AlNi (space group Amm2) by r²SCAN -> density 5.221 g/cm³, mean distance to the nearest neighbour 2.365 Å, lattice constant a 2.707 Å, lattice constant b 10.18 Å, lattice constant c 5.936 Å, mean distance from the Ni site to its first shell of neighbours 2.580 Å; vs measured: AlNi (B2, Pm-3m): density = 5.9 g/cm³ (approximate)
Cu2TiSi (space group F-43m) by r²SCAN (remark: without LO-TO splitting) -> top optical phonon 317 cm-1